Relaxed structures from a DFT study of an N vacancy near the interface of pseudomorphic Al0.5Ga0.5N on GaN(0001)

They can include metastable forms and reference structures, such as a clean host or a free molecule. Learned potentials proposed many of the starting structures, and made any amorphous part.

A periodic cell (Al40Ga120N159, charge +3), relaxed in r2SCAN:
319
Lattice="12.7344 0 0 0 11.0283 0 0 0 25.6158" pbc="T T T"
N 0.001 1.839 0.737
N 3.182 1.841 0.686
N 6.368 1.839 0.737
N 9.549 1.838 0.688
N 1.593 4.593 0.685
N 4.774 4.595 0.732
N 7.957 4.594 0.689
N 11.144 4.596 0.734
N 3.185 7.354 0.737
N 6.365 7.351 0.688
N 9.552 7.353 0.731
N 12.733 7.351 0.689
N 1.594 10.111 0.736
N 4.773 10.109 0.69
N 7.96 10.11 0.732
N 11.141 10.108 0.687
Ga 1.597 0.923 1.37
Ga 4.769 0.916 1.359
Ga 7.966 0.921 1.369
Ga 11.135 0.915 1.357
Ga 0.005 3.68 1.369
Ga 3.177 3.673 1.362
Ga 6.373 3.68 1.37
Ga 9.545 3.672 1.357
Ga 1.585 6.43 1.359
Ga 4.782 6.437 1.37
Ga 7.954 6.431 1.357
Ga 11.146 6.437 1.369
Ga 3.189 9.195 1.373
Ga 6.362 9.187 1.357
Ga 9.556 9.193 1.366
Ga 12.727 9.188 1.358
N 1.594 0.921 3.314
N 4.772 0.919 3.307
N 7.96 0.92 3.313
N 11.14 0.918 3.305
N 0.002 3.678 3.313
N 3.181 3.675 3.308
N 6.367 3.678 3.313
N 9.548 3.676 3.305
N 1.59 6.431 3.306
N 4.776 6.433 3.314
N 7.956 6.432 3.305
N 11.144 6.434 3.312
N 3.185 9.191 3.316
N 6.364 9.189 3.306
N 9.552 9.191 3.31
N 12.732 9.189 3.306
Ga 6.366 1.838 3.946
Ga 9.551 1.839 3.947
Ga 12.733 1.838 3.945
Ga 4.774 4.595 3.948
Ga 7.959 4.596 3.948
Ga 11.141 4.595 3.944
Ga 0 7.353 3.948
Ga 3.182 7.351 3.947
Ga 6.367 7.353 3.948
Ga 9.549 7.352 3.943
Ga 1.59 10.11 3.946
Ga 4.776 10.11 3.949
Ga 7.958 10.108 3.943
Ga 11.142 10.11 3.946
Ga 3.184 1.839 3.951
Ga 1.592 4.596 3.951
N 0 1.838 5.901
N 3.183 1.839 5.905
N 6.365 1.838 5.901
N 9.55 1.838 5.899
N 1.592 4.595 5.904
N 4.773 4.594 5.903
N 7.958 4.595 5.901
N 11.142 4.595 5.899
N 0 7.352 5.901
N 3.182 7.351 5.902
N 6.366 7.352 5.901
N 9.55 7.352 5.896
N 1.591 10.11 5.9
N 4.775 10.111 5.902
N 7.958 10.109 5.897
N 11.142 10.109 5.899
Ga 1.591 0.919 6.531
Ga 4.774 0.919 6.531
Ga 7.958 0.918 6.526
Ga 11.141 0.919 6.527
Ga 3.183 3.676 6.534
Ga 6.366 3.676 6.53
Ga 9.55 3.676 6.526
Ga 12.733 3.676 6.53
Ga 1.59 6.433 6.531
Ga 4.774 6.432 6.531
Ga 7.959 6.434 6.526
Ga 11.14 6.433 6.526
Ga 3.182 9.19 6.527
Ga 6.367 9.191 6.527
Ga 9.549 9.19 6.526
Ga 12.733 9.191 6.527
N 1.592 0.919 8.495
N 4.772 0.919 8.493
N 7.958 0.918 8.487
N 11.141 0.919 8.485
N 0 3.677 8.494
N 3.182 3.676 8.499
N 6.364 3.677 8.495
N 9.55 3.676 8.485
N 1.59 6.431 8.493
N 4.774 6.431 8.495
N 7.959 6.433 8.485
N 11.14 6.433 8.487
N 3.182 9.19 8.488
N 6.367 9.19 8.485
N 9.549 9.19 8.487
N 12.733 9.19 8.485
Ga 3.183 1.838 9.114
Ga 6.368 1.835 9.107
Ga 9.551 1.838 9.106
Ga 12.729 1.836 9.108
Ga 1.591 4.595 9.114
Ga 4.774 4.594 9.116
Ga 7.962 4.597 9.105
Ga 11.138 4.596 9.108
Ga 3.181 7.353 9.108
Ga 6.37 7.354 9.105
Ga 9.548 7.353 9.109
Ga 12.731 7.354 9.105
Ga 1.588 10.106 9.108
Ga 4.776 10.107 9.106
Ga 7.958 10.108 9.109
Ga 11.141 10.11 9.106
N 3.184 1.841 11.095
N 6.367 1.834 11.076
N 9.552 1.84 11.07
N 12.728 1.835 11.076
N 1.594 4.595 11.095
N 4.77 4.592 11.101
N 7.962 4.598 11.07
N 11.137 4.595 11.075
N 3.179 7.354 11.077
N 6.371 7.354 11.07
N 9.547 7.351 11.075
N 12.731 7.354 11.07
N 1.587 10.105 11.076
N 4.777 10.107 11.071
N 7.956 10.107 11.075
N 11.142 10.11 11.07
Ga 1.581 0.912 11.68
Ga 4.783 0.909 11.689
Ga 7.964 0.917 11.686
Ga 11.135 0.915 11.696
Ga 3.179 3.674 11.697
Ga 6.38 3.671 11.675
Ga 9.548 3.673 11.696
Ga 12.722 3.672 11.68
Ga 1.585 6.445 11.688
Ga 4.778 6.447 11.675
Ga 7.959 6.433 11.697
Ga 11.139 6.435 11.687
Ga 3.183 9.194 11.686
Ga 6.369 9.189 11.697
Ga 9.551 9.19 11.687
Ga 12.726 9.19 11.696
N 1.61 0.926 13.65
N 0.015 3.689 13.649
N 6.414 3.687 13.649
N 4.809 6.47 13.65
N 4.755 0.889 13.674
N 7.991 0.937 13.652
N 11.109 0.901 13.676
N 9.519 3.656 13.677
N 1.554 6.431 13.674
N 7.928 6.414 13.677
N 11.17 6.451 13.653
N 3.213 9.209 13.655
N 6.341 9.172 13.677
N 9.581 9.208 13.651
N 12.697 9.175 13.677
N 3.152 3.658 13.77
Al 3.184 1.778 14.191
Ga 6.377 1.83 14.247
Al 9.551 1.837 14.241
Ga 12.724 1.833 14.248
Al 1.539 4.625 14.191
Ga 4.835 4.629 14.185
Al 7.972 4.598 14.24
Ga 11.13 4.599 14.249
Ga 3.18 7.36 14.247
Al 6.38 7.361 14.24
Al 12.72 7.362 14.238
Ga 1.584 10.098 14.249
Al 4.782 10.097 14.239
Al 11.136 10.112 14.24
Ga 9.55 7.356 14.252
Ga 7.965 10.111 14.251
N 3.154 1.79 16.142
N 9.517 1.818 16.147
N 1.535 4.594 16.141
N 7.924 4.575 16.148
N 6.335 7.33 16.148
N 12.695 7.336 16.148
N 4.743 10.085 16.149
N 11.105 10.094 16.146
N 0.03 1.856 16.226
N 6.394 1.854 16.227
Ga 3.182 3.676 16.236
N 4.818 4.62 16.225
N 11.171 4.613 16.224
N 3.21 7.367 16.229
N 9.578 7.37 16.225
N 1.62 10.125 16.226
N 7.99 10.128 16.222
Al 1.578 0.912 16.765
Ga 4.789 0.898 16.763
Al 7.969 0.917 16.778
Ga 11.128 0.912 16.782
Al 6.386 3.668 16.762
Ga 9.543 3.665 16.766
Al 12.72 3.669 16.764
Ga 7.957 6.429 16.778
Al 11.138 6.436 16.774
Ga 1.576 6.456 16.762
Al 4.78 6.453 16.762
Al 3.186 9.195 16.775
Ga 6.373 9.186 16.768
Al 9.553 9.193 16.778
Ga 12.714 9.193 16.765
N 1.608 0.928 18.671
N 4.771 0.868 18.739
N 7.992 0.943 18.68
N 9.518 3.642 18.737
N 0.017 3.686 18.671
N 6.421 3.682 18.673
N 11.175 6.45 18.681
N 1.543 6.459 18.74
N 4.813 6.481 18.674
N 3.219 9.21 18.684
N 6.359 9.173 18.737
N 9.586 9.212 18.679
N 12.68 9.188 18.736
N 11.112 0.907 18.75
N 7.927 6.406 18.751
Ga 6.396 1.823 19.349
Al 9.547 1.827 19.328
Ga 12.721 1.832 19.348
Al 8.01 4.594 19.327
Ga 11.082 4.606 19.33
Al 6.411 7.393 19.327
Ga 9.555 7.368 19.331
Al 12.679 7.405 19.324
Al 4.809 10.048 19.325
Ga 1.564 10.053 19.33
Ga 7.983 10.121 19.33
Al 11.121 10.12 19.327
Ga 5.143 4.807 19.448
Ga 3.186 7.372 19.35
Al 3.181 1.386 19.457
Al 1.196 4.821 19.457
N 3.146 1.815 21.217
N 9.514 1.818 21.215
N 1.552 4.577 21.216
N 7.919 4.571 21.209
N 6.328 7.328 21.209
N 12.7 7.331 21.208
N 4.739 10.092 21.209
N 11.105 10.088 21.215
N 0.027 1.855 21.291
N 6.4 1.854 21.291
N 4.808 4.615 21.285
N 11.177 4.612 21.28
N 3.213 7.376 21.291
N 9.581 7.368 21.284
N 1.622 10.133 21.28
N 7.99 10.126 21.285
Al 1.562 0.912 21.903
Ga 4.804 0.898 21.908
Al 7.975 0.914 21.879
Ga 11.12 0.906 21.881
Ga 3.17 3.669 21.867
Al 6.402 3.658 21.902
Ga 9.54 3.662 21.883
Al 12.71 3.657 21.902
Ga 7.955 6.428 21.879
Al 11.141 6.438 21.877
Ga 1.582 6.47 21.909
Al 4.778 6.473 21.902
Al 3.189 9.204 21.882
Ga 6.368 9.187 21.882
Al 9.554 9.191 21.874
Ga 12.712 9.19 21.883
N 1.627 0.941 23.767
N 4.741 0.899 23.83
N 7.994 0.941 23.76
N 11.108 0.9 23.823
N 0.036 3.697 23.767
N 3.149 3.657 23.796
N 6.402 3.697 23.767
N 9.516 3.658 23.822
N 1.558 6.414 23.829
N 7.923 6.413 23.82
N 4.81 6.454 23.767
N 11.179 6.454 23.757
N 3.219 9.212 23.76
N 6.331 9.17 23.821
N 9.586 9.211 23.758
N 12.701 9.17 23.822
Ga -0.001 1.839 24.422
Al 3.179 1.836 24.421
Ga 6.38 1.839 24.423
Al 9.547 1.836 24.419
Al 1.587 4.593 24.42
Ga 4.781 4.599 24.417
Al 7.959 4.597 24.421
Ga 11.143 4.603 24.416
Ga 3.19 7.361 24.423
Al 6.369 7.352 24.421
Ga 9.556 7.358 24.409
Al 12.724 7.352 24.422
Ga 1.596 10.108 24.419
Al 4.772 10.102 24.424
Ga 7.967 10.112 24.411
Al 11.136 10.107 24.417

A periodic cell (Al40Ga120N159, charge -4, net moment 1 μB), relaxed in r2SCAN:
319
Lattice="12.7344 0 0 0 11.0283 0 0 0 25.6158" pbc="T T T"
N 0.009 1.842 0.715
N 3.191 1.839 0.665
N 6.381 1.838 0.729
N 9.559 1.84 0.671
N 1.6 4.597 0.662
N 4.79 4.601 0.706
N 7.975 4.601 0.682
N 11.157 4.6 0.716
N 0.007 7.354 0.668
N 3.192 7.359 0.724
N 6.382 7.359 0.682
N 9.565 7.358 0.718
N 1.601 10.112 0.717
N 4.783 10.11 0.675
N 7.973 10.114 0.72
N 11.15 10.111 0.669
Ga 1.607 0.927 1.336
Ga 4.776 0.919 1.329
Ga 7.976 0.925 1.347
Ga 11.147 0.919 1.329
Ga 0.019 3.683 1.337
Ga 3.192 3.678 1.316
Ga 6.381 3.685 1.337
Ga 9.559 3.676 1.333
Ga 1.595 6.43 1.326
Ga 4.791 6.438 1.335
Ga 7.967 6.436 1.336
Ga 11.159 6.439 1.342
Ga 0.004 9.189 1.328
Ga 3.197 9.197 1.345
Ga 6.372 9.194 1.335
Ga 9.567 9.197 1.344
N 1.599 0.922 3.29
N 4.779 0.92 3.286
N 7.968 0.922 3.298
N 11.146 0.919 3.285
N 0.008 3.679 3.291
N 3.188 3.678 3.279
N 6.376 3.68 3.292
N 9.556 3.676 3.288
N 1.595 6.433 3.284
N 4.784 6.437 3.291
N 7.965 6.435 3.291
N 11.15 6.436 3.294
N 0.003 9.191 3.285
N 3.191 9.194 3.296
N 6.372 9.193 3.291
N 9.559 9.193 3.295
Ga 0.004 1.84 3.925
Ga 3.189 1.842 3.928
Ga 6.371 1.841 3.926
Ga 9.558 1.84 3.934
Ga 1.599 4.597 3.928
Ga 4.779 4.597 3.924
Ga 7.965 4.597 3.932
Ga 11.148 4.596 3.928
Ga 0.007 7.354 3.931
Ga 3.188 7.353 3.925
Ga 6.373 7.355 3.932
Ga 9.556 7.354 3.931
Ga 1.595 10.112 3.926
Ga 4.781 10.113 3.933
Ga 7.964 10.111 3.932
Ga 11.149 10.111 3.932
N 3.183 1.839 5.883
N 6.366 1.839 5.883
N 9.55 1.839 5.887
N 12.732 1.839 5.882
N 1.591 4.596 5.883
N 4.774 4.596 5.881
N 7.959 4.597 5.886
N 11.141 4.596 5.884
N -0.001 7.354 5.885
N 3.183 7.353 5.881
N 6.367 7.354 5.886
N 9.549 7.354 5.886
N 1.59 10.11 5.882
N 4.776 10.111 5.887
N 7.958 10.11 5.887
N 11.141 10.11 5.886
Ga 1.59 0.92 6.522
Ga 4.775 0.921 6.524
Ga 7.957 0.92 6.527
Ga 11.141 0.92 6.525
Ga 3.183 3.677 6.522
Ga 6.365 3.677 6.524
Ga 9.549 3.677 6.526
Ga 12.733 3.677 6.522
Ga 1.591 6.434 6.522
Ga 4.774 6.434 6.523
Ga 7.958 6.434 6.527
Ga 11.141 6.434 6.525
Ga -0.001 9.192 6.524
Ga 3.182 9.191 6.522
Ga 6.367 9.191 6.527
Ga 9.549 9.191 6.529
N 1.587 0.917 8.479
N 4.773 0.918 8.479
N 7.954 0.918 8.485
N 11.136 0.917 8.48
N 3.18 3.676 8.476
N 6.363 3.676 8.481
N 9.544 3.675 8.481
N 12.728 3.676 8.48
N 1.588 6.434 8.477
N 4.772 6.433 8.48
N 7.955 6.433 8.483
N 11.136 6.433 8.482
N 3.18 9.19 8.479
N 6.364 9.189 8.483
N 9.545 9.189 8.487
N 12.729 9.191 8.479
Ga 3.18 1.838 9.114
Ga 6.361 1.838 9.121
Ga 9.546 1.838 9.122
Ga 12.726 1.835 9.114
Ga 1.587 4.596 9.113
Ga 4.77 4.595 9.118
Ga 7.953 4.595 9.122
Ga 11.133 4.594 9.119
Ga 3.179 7.352 9.117
Ga 6.363 7.352 9.122
Ga 9.544 7.351 9.125
Ga 12.729 7.353 9.115
Ga 1.586 10.106 9.118
Ga 4.772 10.109 9.118
Ga 7.952 10.108 9.126
Ga 11.138 10.109 9.121
N 3.175 1.835 11.066
N 6.355 1.837 11.078
N 9.54 1.839 11.079
N 12.716 1.831 11.068
N 1.579 4.596 11.065
N 4.762 4.593 11.073
N 7.947 4.596 11.078
N 11.121 4.594 11.076
N 9.536 7.35 11.086
N 3.174 7.352 11.073
N 6.358 7.352 11.079
N 12.721 7.354 11.069
N 1.578 10.102 11.076
N 4.768 10.107 11.072
N 7.945 10.107 11.087
N 11.132 10.109 11.078
Ga 1.579 0.916 11.698
Ga 4.765 0.916 11.716
Ga 7.947 0.921 11.716
Ga 11.128 0.917 11.723
Ga 3.17 3.674 11.711
Ga 6.352 3.677 11.716
Ga 9.533 3.675 11.726
Ga 12.718 3.672 11.693
Ga 1.58 6.436 11.707
Ga 4.764 6.429 11.714
Ga 7.944 6.429 11.727
Ga 11.133 6.432 11.711
Ga 3.176 9.189 11.711
Ga 6.352 9.187 11.727
Ga 9.54 9.19 11.716
Ga 12.721 9.187 11.722
N 1.602 0.931 13.642
N 0.004 3.684 13.633
N 4.738 0.897 13.673
N 7.976 0.937 13.671
N 11.093 0.897 13.69
N 3.131 3.654 13.662
N 6.378 3.693 13.664
N 9.498 3.656 13.694
N 1.55 6.426 13.66
N 4.793 6.446 13.662
N 7.913 6.412 13.694
N 11.162 6.448 13.665
N 3.206 9.209 13.663
N 6.322 9.169 13.695
N 9.57 9.206 13.671
N 12.688 9.169 13.688
Al 1.567 4.597 14.232
Al 3.166 1.835 14.251
Ga 6.349 1.843 14.292
Al 9.535 1.837 14.277
Ga 12.726 1.839 14.277
Ga 4.741 4.585 14.315
Al 7.932 4.59 14.283
Ga 11.132 4.589 14.285
Ga 3.174 7.348 14.285
Al 6.347 7.345 14.279
Ga 9.54 7.348 14.288
Al 12.727 7.346 14.272
Ga 1.583 10.11 14.283
Al 4.761 10.113 14.278
Ga 7.945 10.11 14.29
Al 11.131 10.107 14.275
N 3.127 1.76 16.102
N 1.463 4.612 16.07
N 9.5 1.818 16.171
N 0.015 1.851 16.231
N 6.376 1.86 16.248
N 4.766 4.603 16.243
N 7.897 4.574 16.175
N 11.14 4.606 16.239
N 6.322 7.333 16.168
N 12.686 7.332 16.162
N 3.202 7.365 16.236
N 9.568 7.369 16.246
N 1.604 10.11 16.236
N 4.732 10.089 16.172
N 7.977 10.13 16.248
N 11.098 10.089 16.169
Al 1.592 0.916 16.803
Ga 4.725 0.935 16.808
Al 7.939 0.931 16.814
Ga 11.127 0.918 16.813
Al 0 3.685 16.803
Al 6.315 3.693 16.836
Ga 9.516 3.675 16.818
Ga 1.579 6.396 16.803
Al 4.761 6.409 16.83
Ga 7.931 6.427 16.816
Al 11.139 6.429 16.802
Al 3.177 9.183 16.808
Ga 6.341 9.184 16.817
Al 9.544 9.194 16.808
Ga 12.718 9.173 16.811
Ga 3.018 3.626 16.976
N 1.592 0.872 18.692
N 7.976 0.957 18.706
N 0.023 3.699 18.691
N 6.384 3.723 18.721
N 11.178 6.447 18.695
N 4.849 6.51 18.703
N 3.216 9.205 18.701
N 9.582 9.215 18.701
N 11.102 0.896 18.771
N 4.686 0.962 18.771
N 9.505 3.664 18.776
N 1.593 6.354 18.759
N 7.932 6.431 18.777
N 12.694 9.13 18.77
N 6.331 9.211 18.776
Al 9.539 1.843 19.331
Ga 0.03 1.856 19.319
Ga 6.335 1.886 19.338
Al 3.073 1.95 19.331
Al 1.796 4.421 19.279
Al 7.929 4.6 19.341
Ga 11.165 4.59 19.328
Al 0.026 7.296 19.323
Ga 3.211 7.324 19.327
Al 6.365 7.374 19.341
Ga 9.568 7.356 19.332
Ga 1.592 10.085 19.332
Al 4.746 10.145 19.328
Ga 7.963 10.135 19.333
Al 11.146 10.099 19.328
Ga 4.606 4.58 19.407
N 9.525 1.821 21.227
N 1.571 4.573 21.226
N 7.952 4.583 21.238
N 12.714 7.323 21.219
N 6.358 7.359 21.238
N 4.75 10.096 21.224
N 11.117 10.086 21.223
N 3.157 1.792 21.257
N 0.038 1.851 21.294
N 6.41 1.866 21.309
N 11.188 4.614 21.297
N 3.235 7.375 21.303
N 9.599 7.374 21.298
N 1.626 10.117 21.301
N 8.006 10.139 21.299
N 4.894 4.662 21.452
Ga 11.146 0.916 21.85
Al 0.033 3.681 21.842
Ga 3.222 3.687 21.798
Ga 1.608 6.41 21.839
Al 1.605 0.918 21.861
Ga 4.773 0.922 21.861
Al 7.971 0.932 21.86
Al 6.405 3.692 21.894
Ga 9.563 3.677 21.857
Ga 7.962 6.434 21.863
Al 11.165 6.433 21.855
Al 4.811 6.459 21.893
Ga 0.002 9.173 21.851
Al 3.198 9.193 21.857
Ga 6.369 9.203 21.859
Al 9.566 9.196 21.858
N 0.05 3.698 23.748
N 1.633 0.939 23.759
N 4.76 0.901 23.829
N 8.012 0.942 23.757
N 11.118 0.899 23.815
N 3.165 3.658 23.811
N 6.444 3.688 23.791
N 9.536 3.659 23.822
N 1.572 6.419 23.816
N 7.939 6.418 23.827
N 4.827 6.489 23.791
N 11.193 6.456 23.752
N 3.231 9.221 23.756
N 6.348 9.183 23.823
N 9.599 9.213 23.754
N 12.708 9.169 23.816
Ga 0.016 1.845 24.377
Al 3.193 1.847 24.375
Ga 6.389 1.84 24.394
Al 9.562 1.84 24.389
Al 1.612 4.593 24.372
Ga 4.796 4.604 24.35
Al 7.979 4.597 24.403
Ga 11.169 4.598 24.378
Al 0.014 7.349 24.385
Ga 3.196 7.365 24.387
Al 6.382 7.364 24.403
Ga 9.572 7.357 24.383
Ga 1.606 10.115 24.38
Al 4.784 10.115 24.393
Ga 7.979 10.119 24.384
Al 11.152 10.11 24.387

A periodic cell (Al40Ga120N159, charge -3), relaxed in r2SCAN:
319
Lattice="12.7344 0 0 0 11.0283 0 0 0 25.6158" pbc="T T T"
N 3.186 1.85 0.664
N 6.372 1.848 0.715
N 0.008 1.851 0.709
N 9.554 1.851 0.669
N 1.595 4.608 0.665
N 4.783 4.611 0.71
N 7.966 4.609 0.677
N 11.151 4.61 0.718
N 0.002 7.366 0.671
N 3.188 7.371 0.725
N 6.375 7.37 0.68
N 9.559 7.367 0.719
N 1.597 10.128 0.708
N 4.778 10.126 0.664
N 7.967 10.124 0.718
N 11.145 10.122 0.668
Ga 1.603 0.936 1.343
Ga 4.773 0.93 1.333
Ga 7.969 0.936 1.345
Ga 11.143 0.929 1.329
Ga 0.013 3.691 1.341
Ga 3.185 3.688 1.325
Ga 6.376 3.692 1.34
Ga 9.552 3.685 1.335
Ga 1.59 6.442 1.332
Ga 4.786 6.449 1.342
Ga 7.961 6.444 1.338
Ga 11.154 6.449 1.347
Ga 0 9.202 1.33
Ga 3.193 9.212 1.343
Ga 6.365 9.205 1.334
Ga 9.562 9.207 1.347
N 1.596 0.927 3.293
N 4.776 0.925 3.287
N 7.964 0.927 3.295
N 11.144 0.924 3.285
N 0.005 3.683 3.292
N 3.185 3.682 3.283
N 6.372 3.683 3.292
N 9.553 3.681 3.289
N 1.592 6.438 3.287
N 4.781 6.441 3.293
N 7.961 6.439 3.291
N 11.147 6.441 3.296
N 0.001 9.196 3.285
N 3.188 9.2 3.294
N 6.368 9.198 3.288
N 9.556 9.198 3.296
Ga 0.001 1.843 3.93
Ga 3.187 1.846 3.933
Ga 6.369 1.844 3.93
Ga 9.555 1.844 3.935
Ga 1.596 4.601 3.932
Ga 4.777 4.6 3.928
Ga 7.962 4.601 3.935
Ga 11.145 4.6 3.931
Ga 0.004 7.359 3.934
Ga 3.185 7.358 3.928
Ga 6.37 7.359 3.934
Ga 9.553 7.358 3.934
Ga 1.593 10.115 3.93
Ga 4.778 10.117 3.936
Ga 7.961 10.115 3.932
Ga 11.146 10.116 3.934
N 3.182 1.838 5.887
N 6.366 1.838 5.885
N 9.55 1.838 5.888
N 12.732 1.837 5.885
N 1.591 4.594 5.886
N 4.774 4.594 5.884
N 7.958 4.595 5.889
N 11.14 4.594 5.887
N 3.182 7.351 5.884
N 6.367 7.351 5.888
N 9.549 7.351 5.889
N 12.733 7.351 5.888
N 1.589 10.108 5.886
N 4.775 10.108 5.889
N 7.958 10.108 5.887
N 11.141 10.109 5.888
Ga 1.59 0.917 6.525
Ga 4.775 0.918 6.526
Ga 7.957 0.918 6.528
Ga 11.141 0.918 6.527
Ga 3.183 3.675 6.526
Ga 6.365 3.675 6.527
Ga 9.549 3.675 6.529
Ga 12.732 3.675 6.526
Ga 1.591 6.432 6.526
Ga 4.774 6.431 6.526
Ga 7.958 6.431 6.53
Ga 11.141 6.431 6.53
Ga 3.182 9.187 6.525
Ga 6.367 9.188 6.528
Ga 9.549 9.188 6.529
Ga 12.732 9.188 6.527
N 1.587 0.909 8.484
N 4.775 0.91 8.482
N 7.957 0.91 8.487
N 11.138 0.91 8.483
N 3.181 3.668 8.481
N 6.365 3.669 8.485
N 9.547 3.668 8.486
N 12.73 3.669 8.484
N 1.59 6.425 8.483
N 4.773 6.424 8.485
N 7.957 6.424 8.487
N 11.139 6.424 8.489
N 3.181 9.178 8.483
N 6.367 9.179 8.484
N 9.548 9.181 8.489
N 12.73 9.18 8.483
Ga 3.182 1.829 9.115
Ga 6.365 1.831 9.121
Ga 9.548 1.831 9.123
Ga 12.727 1.83 9.117
Ga 1.589 4.586 9.118
Ga 4.771 4.585 9.122
Ga 7.956 4.586 9.126
Ga 11.137 4.585 9.126
Ga 3.18 7.34 9.124
Ga 6.364 7.341 9.124
Ga 9.546 7.342 9.126
Ga 12.732 7.342 9.122
Ga 1.587 10.096 9.116
Ga 4.774 10.098 9.114
Ga 7.954 10.1 9.124
Ga 11.14 10.101 9.121
N 3.179 1.82 11.071
N 6.362 1.828 11.08
N 9.545 1.828 11.083
N 12.718 1.826 11.076
N 1.586 4.58 11.075
N 4.765 4.577 11.081
N 7.951 4.58 11.086
N 11.131 4.578 11.089
N 3.175 7.33 11.086
N 6.361 7.333 11.084
N 9.54 7.336 11.089
N 12.729 7.334 11.081
N 1.581 10.084 11.074
N 4.772 10.088 11.069
N 7.949 10.095 11.086
N 11.137 10.097 11.08
Ga 1.578 0.899 11.687
Ga 4.775 0.897 11.702
Ga 7.952 0.907 11.712
Ga 11.132 0.905 11.721
Ga 3.175 3.658 11.716
Ga 6.355 3.665 11.723
Ga 9.539 3.662 11.73
Ga 12.73 3.663 11.713
Ga 1.584 6.411 11.725
Ga 4.769 6.41 11.722
Ga 7.95 6.414 11.728
Ga 11.136 6.417 11.715
Ga 3.179 9.172 11.704
Ga 6.359 9.17 11.72
Ga 9.544 9.177 11.713
Ga 12.724 9.17 11.718
N 1.596 0.904 13.63
N 4.756 0.868 13.659
N 7.984 0.922 13.67
N 11.1 0.884 13.693
N 3.141 3.621 13.675
N 9.507 3.644 13.705
N 0.028 3.677 13.67
N 6.377 3.682 13.681
N 1.556 6.387 13.695
N 4.798 6.415 13.68
N 7.921 6.392 13.699
N 11.166 6.429 13.673
N 6.333 9.144 13.689
N 12.691 9.146 13.688
N 3.21 9.186 13.659
N 9.575 9.19 13.671
Al 3.175 1.786 14.212
Ga 6.357 1.826 14.283
Al 9.541 1.823 14.274
Ga 12.731 1.822 14.275
Al 1.601 4.561 14.288
Ga 4.737 4.556 14.335
Al 7.938 4.574 14.289
Ga 11.142 4.574 14.294
Ga 3.181 7.33 14.284
Al 6.356 7.324 14.274
Ga 9.544 7.333 14.286
Al 12.729 7.326 14.27
Ga 1.585 10.085 14.269
Al 4.772 10.084 14.26
Ga 7.951 10.094 14.282
Al 11.136 10.091 14.268
N 3.138 1.659 16.049
N 0.024 1.841 16.238
N 6.383 1.848 16.244
N 9.508 1.809 16.169
N 1.569 4.546 16.176
N 7.895 4.556 16.189
N 6.327 7.306 16.164
N 12.693 7.306 16.163
N 3.207 7.352 16.238
N 9.574 7.356 16.249
N 4.747 10.047 16.153
N 1.601 10.078 16.227
N 7.981 10.118 16.244
N 11.102 10.078 16.165
N 4.733 4.565 16.294
N 11.171 4.59 16.261
Al 1.585 0.875 16.768
Ga 4.758 0.879 16.768
Al 7.948 0.92 16.805
Ga 11.129 0.908 16.803
Al 0.03 3.669 16.823
Ga 9.526 3.664 16.816
Ga 1.589 6.398 16.798
Al 4.763 6.404 16.825
Ga 7.938 6.414 16.815
Al 11.143 6.418 16.806
Al 3.183 9.171 16.794
Ga 6.355 9.159 16.807
Al 9.547 9.185 16.803
Ga 12.715 9.157 16.802
Al 6.31 3.675 16.851
Ga 3.102 3.453 16.984
N 1.586 0.883 18.668
N 4.75 0.892 18.736
N 7.985 0.967 18.698
N 0.114 3.726 18.722
N 6.316 3.739 18.74
N 11.177 6.455 18.7
N 4.847 6.557 18.694
N 3.216 9.227 18.689
N 9.584 9.221 18.698
N 11.106 0.918 18.765
N 9.511 3.675 18.777
N 7.93 6.428 18.776
N 1.559 6.461 18.755
N 6.351 9.199 18.769
N 12.683 9.166 18.764
Al 3.151 1.835 19.166
Ga 0.021 1.858 19.317
Ga 6.347 1.886 19.326
Al 9.54 1.854 19.331
Al 7.909 4.604 19.339
Ga 11.177 4.602 19.332
Ga 3.208 7.374 19.329
Al 6.378 7.382 19.342
Ga 9.56 7.361 19.333
Al 12.725 7.354 19.33
Ga 1.588 10.094 19.325
Al 4.771 10.115 19.32
Ga 7.967 10.142 19.329
Al 11.136 10.12 19.326
Al 1.744 4.666 19.367
Ga 4.529 4.71 19.426
N 3.143 1.88 21.113
N 9.519 1.836 21.224
N 7.939 4.596 21.232
N 6.349 7.371 21.238
N 12.705 7.351 21.224
N 4.74 10.117 21.215
N 11.111 10.107 21.219
N 0.032 1.875 21.282
N 6.402 1.881 21.293
N 1.552 4.601 21.255
N 11.181 4.631 21.294
N 3.227 7.398 21.302
N 9.591 7.389 21.296
N 1.628 10.148 21.288
N 8 10.153 21.293
N 4.864 4.673 21.419
Al 1.61 0.958 21.819
Ga 4.754 0.958 21.817
Ga 3.206 3.72 21.835
Al 7.964 0.945 21.857
Ga 11.139 0.932 21.852
Al 0.009 3.696 21.856
Al 6.39 3.707 21.876
Ga 9.55 3.692 21.856
Ga 7.956 6.448 21.865
Ga 1.596 6.456 21.866
Al 4.802 6.48 21.897
Al 11.155 6.452 21.861
Al 3.193 9.218 21.857
Ga 6.364 9.22 21.861
Al 9.56 9.211 21.858
Ga 12.731 9.205 21.856
N 1.642 0.966 23.722
N 4.737 0.925 23.789
N 11.115 0.916 23.811
N 8.003 0.958 23.751
N 0.041 3.713 23.752
N 3.156 3.672 23.81
N 6.427 3.707 23.774
N 9.527 3.674 23.817
N 1.565 6.436 23.823
N 7.931 6.433 23.824
N 4.82 6.497 23.786
N 11.187 6.472 23.754
N 3.225 9.236 23.75
N 6.34 9.198 23.819
N 9.594 9.229 23.752
N 12.706 9.19 23.814
Ga 0.016 1.858 24.374
Al 3.187 1.861 24.384
Ga 6.375 1.856 24.381
Al 9.555 1.854 24.39
Al 1.598 4.609 24.383
Ga 4.792 4.619 24.367
Al 7.968 4.61 24.4
Ga 11.157 4.614 24.386
Al 0.004 7.369 24.393
Ga 3.193 7.383 24.395
Al 6.375 7.379 24.404
Ga 9.564 7.372 24.387
Ga 1.604 10.14 24.373
Al 4.776 10.135 24.383
Ga 7.973 10.133 24.386
Al 11.146 10.125 24.39
